r²SCAN+rVV10 shifted to the HSE06 gap run on PbSn3Cl8 (Pm-3m) finished: direct absorption edge (α = 10 μm⁻¹) = 4.55 eV, α_direct at λ = 589 nm = 0.00 per μm, ideal solar cell efficiency for a 0.5 μm thick absorber with direct absorption only = 0.0 %
r²SCAN shifted to the HSE06 gap run on cubic LaAlF₆ (Fm3̄m, no. 225) finished: direct absorption edge (α = 10 μm⁻¹) = 9.45 eV, α_direct at λ = 589 nm = 0.00 per μm, ideal solar cell efficiency for a 0.5 μm thick absorber with direct absorption only = 0.0 %